DD-RSH-CAM (Thomas-Fermi range) predicts that amorphous InWZnO with metal composition In:W:Zn = 3:1:2 in atomic ratio (remark: a learned potential made the glass; not checked against measurements; this method's gaps are too wide, to judge by measurements on In-Ga-Zn oxides; larger cells give narrower gaps) has a theoretical band gap counting localized tail states as band states of 4.47 eV.

DD-RSH-CAM (Thomas-Fermi range) gives amorphous In-Zn oxide (In:Zn = 1:3) (remark: a learned potential made the glass; this method's gaps are too wide, to judge by measurements; larger cells give narrower gaps) a theoretical band gap counting localized tail states as band states of 3.62 eV.

r2SCAN gives amorphous In-Nb-O (In:Nb = 5:1) (remark: a learned potential made the glass; not checked against measurements; this method's gaps are too narrow, to judge by measurements on In-Ga-Zn oxides; larger cells give narrower gaps) a theoretical band gap counting localized tail states as band states of 1.73 eV.

HSE06 gives amorphous InGaZnO4 of low density (4.75 g/cm³) (remark: a learned potential made the glass; this method's gaps are too narrow, to judge by measurements; larger cells give narrower gaps) a theoretical band gap counting localized tail states as band states of 2.61 eV.